DFT results

| formula | symmetry | system | method | remark | result |
|---|---|---|---|---|---|
| α-cristobalite SiO₂(101) with a single-silanol density of 4.9 nm⁻² | - | loss peak (mostly the O-H stretch of weakly hydrogen-bonded OH bonded to Si; the higher in wavenumber of 2 such) in the infrared difference spectrum (after less before, reacting groups only, field normal to the surface, 20 cm-1 line width) of the step O-HfBr3* + H → O-HfBr2* + HBr (earlier: HfBr4 binds at O-H and loses Br as HBr), A_cell = 1.6 nm² | r2SCAN+rVV10 | such values missed their lab check in r2SCAN+rVV10; the product may have lower forms | band position (harmonic approximation) 3757 1/cm |
| diamond cubic silicon | #227 | Au_Si–Feᵢ pair, charge 0, spin 3/2, about Cs symmetry, nucleus: Si with 3 Si at 2.33 to 2.34 Å, 1 Au at 2.42 Å and 1 Fe at 2.91 Å, 2.91 Å from the atom with the most spin | r2SCAN on HSE06 geometries | the isotropic part lacks core polarization | isotropic hyperfine interaction with the ²⁹Si nucleus -22.0 MHz; anisotropic ²⁹Si hyperfine constant b (A∥ = a + 2b) -2.16 MHz |
| wurtzite ZnO | P63mc | S on O's site next to a vacancy of O, charge +1, spin 1/2, about Cs symmetry, nucleus: Zn with 3 O at 1.91 to 1.94 Å, 3.51 Å from the atom with the most spin | r2SCAN on HSE06 geometries | this charge is never the stable one; the isotropic part lacks core polarization | a_iso(⁶⁷Zn) 10.7 MHz; axial hyperfine parameter b(⁶⁷Zn) (where A∥ = a + 2b) 2.36 MHz |
| OH-terminated m-HfO₂(-111) (terminal OH: 2.3 nm⁻², bridging OH: 2.3 nm⁻²) | - | N atom (in C12H29N3Ta; bonded to 2 C and Ta, and to Hf of the surface) of the adsorbed product of the step O-H* + Ta(NtBu)(NEt2)3 → O-Ta(NtBu)(NEt2)2* + HNEt2, adsorbate coverage of 0.76 per nm² | r2SCAN+rVV10 | the product may have lower forms | minimum N–C bond length 1.48 Å; max. N-C bond distance 1.49 Å; N–Ta bond length 2.09 Å; N(adsorbate)-Hf(surface) bond distance 2.66 Å; z coordinate relative to the highest non-hydrogen atom of the slab without adsorbate 0.8 Å |
| the reaction IrCp(CO)2* → Ir(CO)2* + (Cp)* on Ir(100) | - | - | harmonic transition-state theory on RPBE//rev-vdW-DF2 | it probably has a faster way to split | log10 of the reverse rate constant in s⁻¹ at 300 °C, per site at unit coverages -0.8; log10 of the probability of reaction per surface impingement from the gas at 300 °C 0.0 |
| 2H-phase MoSe₂ (P63/mmc) with 1% Sb-for-Se substitution (dopant concentration 3.2×10²⁰ cm⁻³) | - | regular array of neutral impurities in a bulk layered crystal clamped at its undoped r2SCAN+rVV10 lattice | r2SCAN on r2SCAN+rVV10 geometries | the same calculation in HSE06 missed its lab check | spin-orbit correction to the optical mass of the rigid-band host at equal hole concentration -1 % |
| α-AlF3(11-20) | - | reaction AlBr2* + F* + HBr(g) → AlBr3* + HF(g) at a top Al atom (originally bonded to 5 F), 1.39 nm² cell | rev-vdW-DF2//r2SCAN+rVV10 | not checked against measurements; a state may be metastable | reaction energy for uptake of the ligand 0.63 eV |
| Si-Si cleavage reaction between F⁻(aq) and the SiH(SiH₃)₂-SiH₃ cluster model of silicon | - | 2 additional explicit water molecules, 1 M etchant, direct pathway without an adduct, not the lowest path found | ωB97M-V/C-PCM//B3LYP-D4 | this method missed its lab check; rough, as a constrained structure stands in for a saddle | Gibbs energy of activation at 25 °C taken as the largest increase from the reactants or any preceding minimum 96.7 kJ mol⁻¹ |
| step CH₃CH(CH₃)OH* → CH₃C(CH₃)OH* + H* on COD-precovered Ru(0001) (1.3 COD/nm²) | - | 1.59 nm² cell, cod: 1,5-cyclooctadiene | r2SCAN+rVV10//rev-vdW-DF2 | the same calculation in rev-vdW-DF2 missed its lab check on clean surfaces' barriers; any barrier to entering the layer is left out | transition-state level on the energy profile, with the gas-phase reactant as zero -0.10 eV |
| Ta(110) (clean surface) | - | ordered monolayer of the carboxylic acid C12H25NO2 (R-COOH → RCOO* + ½ H2, R = 11-aminoundecyl), surface density 4.35 molecules per nm², 1 in each cell | rev-vdW-DF2 | not checked against measurements | Φ_bare 4.98 eV |
| cubic yttrium oxide | #206 | Oᵢ center, charge +1, C1 symmetry, atom: the defect's O, with 1 O and 3 Y as neighbours | r²SCAN | - | single-atom spring constant k_max along the stiffest direction with all other atoms clamped 35.2 eV/Å²; second-largest eigenvalue of the single-atom Hessian (all other atoms frozen) 10.9 eV/Å²; on-site IFC (softest axis, other atoms fixed) 1.01 eV/Å² |
| gas-phase protolysis Co(tmeda)Cl2 + (CH3)2NNH2 → Co(CH3N(CH3)NH)(tmeda)Cl + HCl | - | tmeda: tetramethylethylenediamine | collision-limit rate theory on r2SCAN-D4//ωB97X-D3(BJ) | the same calculation in ωB97M-V missed its lab check on rates; no saddle was found, and the real rate may be far lower | upper bound on log10(k_∞/cm³ molecule⁻¹ s⁻¹) at 100 °C -25.6; upper bound on log10(k_∞/cm³ molecule⁻¹ s⁻¹) at 200 °C -22.6; upper bound on log10(k_∞/cm³ molecule⁻¹ s⁻¹) at 300 °C -20.6; upper bound on log10(k_∞/cm³ molecule⁻¹ s⁻¹) at 400 °C -19.2 |
| cleavage of the Si–Cl bond in the Si(SiH₃)₃–Cl cluster model of halogen-etched silicon by HF₂⁻ in aqueous solution | - | no further explicit waters, etchant at 1 mol/L, associative path | ωB97M-V/SMD//B3LYP-D4 | this method missed its lab check; rough, as its top isn't a saddle; with so few waters the barrier may be far off | Gibbs energy of activation at 25 °C taken as the largest increase from the reactants or any preceding minimum 24.2 kJ mol⁻¹; log10 of the per-bond transition state theory rate in s⁻¹ at 25 °C in 1 M etchant 8.6 |
| bare (111)-oriented Rh | - | band of the antisymmetric C-H stretch of CH3 bonded to O (2 modes per cell) at the reacting site before the step OMe* + H* → MeOH (earlier: MeOH dissociates at a bond to H), A_cell = 1.0 nm² | rev-vdW-DF2 | - | mean bond distance of the stretching bonds 1.102 Å |
| Langmuir–Hinshelwood reaction of Pt(acac)2 with atomic oxygen to give Pt(CH₃C(O)CHC(CH₂)O)(acac)* and OH* on the Pt(111) facet | - | acac: acetylacetonate | harmonic transition-state theory on optB88-vdW//rev-vdW-DF2 | the same calculation in rev-vdW-DF2 missed its lab check on barriers; the barrier may be too low, as DFT didn't follow the whole path | log10 of the forward rate constant in s⁻¹ at 200 °C, per site at unit coverages 4.0; log10 of the forward rate constant in s⁻¹ at 300 °C, per site at unit coverages 5.5; log10 of the forward rate constant in s⁻¹ at 400 °C, per site at unit coverages 6.5; log10 of the reverse rate constant in s⁻¹ at 300 °C, per site at unit coverages 4.7 |
| 4H-silicon carbide | - | Hg_Si center, 4H polytype, charge -1, spin 1/2, on the hexagonal site of Si, about C1 symmetry, nucleus: Si with 4 C at 1.84 to 1.90 Å, 1.84 Å from the atom with the most spin, mean of 2 alike | PBEsol on HSE06 geometries | - | N↑ − N↓ in the atom's Voronoi cell 0.005 electrons |